Calculated properties

Ir5Ca2Si4 (Fmmm) | r2SCAN | colour CIELAB (L*): 76 | colour CIELAB (a*): 3 | colour CIELAB (b*): 5 | colour CIELAB (C*): 6
Ba3Pd7Sn2 (R-3m) | r2SCAN | colour CIELAB (L*): 77 | colour CIELAB (a*): 0.00 | colour CIELAB (b*): 3 | colour CIELAB (C*): 3
La2Ag3In4Al (P-4m2) | r2SCAN | colour CIELAB (L*): 77 | colour CIELAB (a*): 0.00 | colour CIELAB (b*): 2 | colour CIELAB (C*): 2
InCe3 (Pm-3m) | r2SCAN | colour CIELAB (L*): 83 | colour CIELAB (a*): 1 | colour CIELAB (b*): 5 | colour CIELAB (C*): 5
SnIrRhZr (F-43m) | r2SCAN | colour CIELAB (L*): 71 | colour CIELAB (a*): 4 | colour CIELAB (b*): -4 | colour CIELAB (C*): 6
AuCuGe (P4/nmm) | r2SCAN | colour CIELAB (L*): 88 | colour CIELAB (a*): -2 | colour CIELAB (b*): 0.00 | colour CIELAB (C*): 2
IrRuSc4 (P4/mmm) | r2SCAN | colour CIELAB (L*): 73 | colour CIELAB (a*): 5 | colour CIELAB (b*): 8 | colour CIELAB (C*): 9
PdIr8 (I4/mmm) | r2SCAN | colour CIELAB (L*): 90 | colour CIELAB (a*): 1 | colour CIELAB (b*): 1 | colour CIELAB (C*): 1
TiLaAsO (P4/nmm) | r2SCAN | colour CIELAB (L*): 58 | colour CIELAB (a*): -3 | colour CIELAB (b*): -7 | colour CIELAB (C*): 8
RuCo2La6 (C2/m) | r2SCAN | colour CIELAB (L*): 80 | colour CIELAB (a*): 0.00 | colour CIELAB (b*): -1 | colour CIELAB (C*): 1
FeTa3B7 (Cmcm) | r2SCAN | colour CIELAB (L*): 82 | colour CIELAB (a*): 0.00 | colour CIELAB (b*): 5 | colour CIELAB (C*): 5
RuNiMnGe (F-43m) | r2SCAN | colour CIELAB (L*): 76 | colour CIELAB (a*): 0.00 | colour CIELAB (b*): 2 | colour CIELAB (C*): 2